As measured, Zr on Si has a Schottky barrier for electrons of 0.55 eV (n-type, approximate typical value) and a Schottky barrier for holes of 0.55 eV ((111) face, p-type, polycrystalline contact, photoresponse). zirconium in contact with silicon(100) was studied in r2SCAN with HSE06 band edges, where its φBn equals -0.0223 eV and its φBp equals 1.14 eV.
Within r2SCAN, a (511)-oriented NbW9 surface (#65) is found to have a surface energy σ of 3.44 J m⁻².
In the lab, Ti2GaN (P63/mmc) shows a bulk modulus of 189 GPa (anvil cell compression). Ti2GaN MAX phase was studied in r2SCAN, where its B0 equals 172 GPa.
Within r2SCAN+rVV10 with HSE06 band edges, a cubic rubidium bromide (100)/cubic thallium hexachloroplatinate (100) junction is found to have a hole barrier from the film into the substrate of 0.263 eV and an electron barrier from the substrate into the film of 3.06 eV.
the 2D heterostructure SiH/BiITe was studied in r2SCAN+rVV10 with HSE06 band edges, where its electron barrier from the bottom layer into the top layer equals 1.95 eV.
Within r2SCAN+rVV10 with HSE06 band edges, a B1 magnesium oxide (100)/rhombohedral RbHoSe2(0001) junction (remark: 4f levels left out) is found to have a hole barrier from the film into the substrate of -4.33 eV and an electron barrier from the substrate into the film of -0.200 eV.
an orthorhombic Ru4Si3(001)/hexagonal aluminum nitride (10-10) junction was studied in r2SCAN+rVV10, where its minimum distance across the interface d_min equals 1.82 angstrom and its interface dipole potential equals 0.751 eV.
an antifluorite sodium telluride (110)/tetragonal KAgO(110) junction was studied in r2SCAN+rVV10, where its ideal work of separation equals 0.411 J m⁻², its minimum distance across the interface d_min equals 2.44 angstrom and its interface dipole potential equals 1.68 eV.